DFT results

crystal & space group & system & functional & remark & calculated band gap [eV] & experiment \\
\hline
CuAu-ordered GaAlN$_{2}$ & P$\bar{4}$m2, #115 & -1.5% strain applied along the [001] axis & GW (G₀W₀@PBE) & - & 4.16 & - \\
YAl$_{4}$BN$_{6}$ & P3m1, #156 & external pressure of 6 GPa & DFT (PBE) & - & 2.78 & - \\
SrSnS$_{3}$ & R3m, #160 & - & HSEsol & - & 0.59 & - \\
Ga2Al3BN6 & Cm & - & DFT (r2SCAN) & - & 3.58 & - \\
B20 CoSi & - & under biaxial strain of -4.5% in the (001) plane & DFT (PBEsol) & - & 0.00 & - \\
Mg$_{2}$Al$_{5}$ & I4/mmm, #139 & +1.2% strain applied along the [110] axis & DFT (PBEsol) & - & 0.00 & - \\
NiCo$_{2}$SiGe & P3m1, #156 & - & DFT (LDA) & - & 0.00 & - \\
zinc-blende BeO & - & under biaxial strain of +1.6% in the (111) plane & PBE0@PBE & - & 9.23 & unstrained BeO (bromellite, P63mc): band gap = 10.2 eV \\
Pb2HfSnO6 & Pmm2 & - & HSE03 & - & 3.28 & - \\
Ge$_{2}$SnSiO$_{8}$ & P1, #1 & under biaxial strain of -0.75% in the (001) plane & HSE06@PBE & - & 5.16 & - \\
Mg$_{3}$ZnS$_{4}$ & R$\bar{3}$m, #166 & external pressure of 6 GPa & r2SCAN+D4 & - & 2.40 & - \\
TlI & Fm-3m & - & PBE+SOC & - & 1.87 & TlI (Cmcm): band gap = 2.8 eV \\
SnSi$_{3}$O$_{8}$ & C2, #5 & - & DFT (r2SCAN) & - & 4.20 & - \\
Na2TaNbO6 & P4/mmm & -1% biaxial strain in the (001) plane & HSE06@PBE & - & 3.57 & - \\
AuAlSe$_{2}$ & Pmn2$_{1}$, #31 & -1.2% strain applied along the [100] axis & PBE0@PBE & doubtful: the step to a band edge, which was taken from another method's bands, may not hold here & 1.57 & - \\
NaBr & P6$_{3}$/mmc, #194 & from an initial WZ structure & PBE0 & - & 5.85 & NaBr (NaCl structure, Fm-3m): band gap = 7.5 eV (approximate value) \\